Calculated properties

crystal	symmetry	system	theory	remark	ΔE_sub [eV]
Al2 Ga1 In1 N4	Pm, monoclinic	germanium-on-aluminum substitution (site 2 of 2), 1-in-8 replacement	RPBE	doubtful: it includes the strain energy of another functional's geometry	3.93
ordered AlP0.5As0.5	R3m, rhombohedral	tellurium-on-arsenic substitution, 1-in-7 replacement	PBE	-	1.23
Ag4 O4 Pb1 Sr1	C2, monoclinic	nitrogen-on-oxygen substitution (3-fold site), 1-in-12 replacement	MACE-MPA-0 (machine-learned potential)	-	3.63
β-InGaO3	-	germanium-on-gallium substitution, 1-in-6 replacement	MACE-MPA-0 (machine-learned potential)	-	0.90
Al1 Ga2 N2 P1	P3m1, trigonal	carbon-on-nitrogen substitution (site 4 of 4), 1-in-12 replacement	r2SCAN	-	0.91
C2 Hf1 N3 Zr4	Cm, monoclinic	phosphorus-on-carbon substitution (next to 2 Hf and 4 Zr), 1-in-6 replacement	r2SCAN	-	1.36
KBa2AsBr2	Amm2	Ca substituting for Ba, 1 in 8	PW91	doubtful: it includes the strain energy of another functional's geometry	0.40
Nb1 O4 Ti1	Pmma, orthorhombic	ruthenium-on-titanium substitution, 1-in-4 replacement	PET-OMat-S (machine-learned potential)	-	5.67
4H-germanium	-	substitutional arsenic (site 1 of 2), 1-in-32 replacement	r2SCAN	doubtful: it includes the strain energy of another functional's geometry	0.44
CuAl7	P2/m	Pb substituting for Al (site 2 of 5), 1 in 28	PBE+D3(BJ)	doubtful: it includes the strain energy of another functional's geometry	1.64
GaAlO3	P-1	In substituting for Al, 1 in 6	PBEsol	doubtful	4.11
Ge2 Mo1 Si4 W2	Cm, monoclinic	antimony-on-germanium substitution (next to 1 Mo, 5 Si and 4 W), 1-in-6 replacement	revPBE	doubtful: it includes the strain energy of another functional's geometry	1.54
copper gallium telluride (CuGaTe2)	R-3m, rhombohedral	cobalt-on-copper substitution, 1-in-7 replacement	SevenNet-l3i5 (machine-learned potential)	-	-0.08
zirconium(IV) nitride (Zr3N4)	I4_1/amd, tetragonal	carbon-on-nitrogen substitution, 1-in-16 replacement	AM05	doubtful: it includes the strain energy of another functional's geometry	4.28
alpha-lead orthovanadate	-	indium-on-lead substitution (8-fold site), 1-in-6 replacement	PBE	doubtful: it includes the strain energy of another functional's geometry	1.33
Cd1 In4 O8 Zn1	I-4m2, tetragonal	nitrogen-on-oxygen substitution (next to 3 In and 1 Zn), 1-in-16 replacement	revPBE	doubtful: it includes the strain energy of another functional's geometry	4.49